DFT results

r2SCAN meta-GGA run on ordered Hf0.5Zr0.5O2 [Pc], C_O-Mg_Hf associate, polar orthorhombic phase, Hf and Zr in alternate (001) planes, charge +2, at a 3-fold site of O, C1 symmetry, local vibrational mode: the 2nd highest of 3, mainly a stretch of O-C (remark: its lab check passed, but had no case like this) finished: mode frequency (harmonic) = 1190 cm-1, harmonic vibrational wavenumber after ¹²C → ¹³C isotopic substitution of the defect's C = 1160 cm-1, harmonic frequency ω with an O atom 1.32 Å away from the defect's C labeled as ¹⁸O instead of ¹⁶O = 1171 cm-1
unimolecular rate theory on ωB97M-V//PBE0-D3(BJ) run on gaseous vtms, 10 Pa in 100 Pa of N2, vtms: vinyltrimethylsilane, SiC5H12 (remark: this method missed its lab check on main-group rates; faster routes may be missing) finished: upper-limit log10 k_tot (k_tot in s⁻¹), single-step unimolecular dissociation, all channels, 100 °C = -35.2, upper-limit log10 k_tot (k_tot in s⁻¹), single-step unimolecular dissociation, all channels, 200 °C = -23.8, upper-limit log10 k_tot (k_tot in s⁻¹), single-step unimolecular dissociation, all channels, 300 °C = -16.4, upper-limit log10 k_tot (k_tot in s⁻¹), single-step unimolecular dissociation, all channels, 400 °C = -11.1, temperature giving an upper bound of 0.01 s⁻¹ on the total first-order rate constant for one-step unimolecular decomposition = 700 °C
r2SCAN + dilute-defect thermodynamics run on CoSi2 [Fm-3m], 0.2 at.% excess Co (remark: this method missed its lab check on diffusion in compounds; a lower path may exist) finished: Q_eff (300 °C, Co antisite-vacancy pair, formation + migration) = 4.91 eV
r2SCAN on r2SCAN+rVV10 geometries run on Y substituting for Al at the 180° domain wall on (10-10) in wurtzite AlN, IDB* zigzag wall, q = 0, 185 Å² of wall per defect, wall kept planar as it moves (remark: not checked against measurements) finished: domain-wall step barrier through the defect, easier direction = 5.955 eV, ΔE‡ of the domain-wall step through the defect, harder direction = 6.125 eV, overall migration barrier of the domain wall past the defect in the easier direction = 6.092 eV, overall activation energy for the domain wall to cross the defect, harder direction = 6.125 eV, energy barrier for moving the defect-free domain wall over the same wall area = 6.017 eV
B2GP-PLYP-D3(BJ)//ωB97X-D3(BJ) run on dissociative ionization of gas-phase SnHF2 by electron impact to give SnHF⁺ + F + 2e⁻ (remark: not checked against measurements) finished: 0 K thermochemical threshold energy = 12.79 eV
HSE06 at r2SCAN's lattice run on wurtzite gallium(III) nitride, Si_Ga-H_i associate, charge 0, Cs symmetry, local vibrational mode: the 3rd highest of 11 finished: mode frequency (harmonic) = 1347 cm-1
optB88-vdW//rev-vdW-DF2 run on the reaction Ti(C2H5)I3* → TiI3* + C2H5* on Al-terminated Al3Ti(110) (remark: this method puts whole depositions too far uphill) finished: Δ_rE for separately adsorbed species = 0.04 eV
transition-state theory on rev-vdW-DF2//r2SCAN+rVV10 run on clean TiN(100) surface, (2,4-dimethylpentadienyl)(ethylcyclopentadienyl)ruthenium adsorbed on a full inhibitor layer of acetic acid (bound by AcOH → C2H3O2* + ½ H2; 5.6 per nm²), less one molecule per cell,, 1.78 nm² supercell (remark: not checked against measurements; with estimated vibrations) finished: Arrhenius desorption activation energy of the intact molecule at 250 °C = 0.90 eV, lg(k_des/s⁻¹), molecular desorption, T = 150 °C = 8.2, lg(k_des/s⁻¹), molecular desorption, T = 250 °C = 10.3, lg(k_des/s⁻¹), molecular desorption, T = 350 °C = 11.6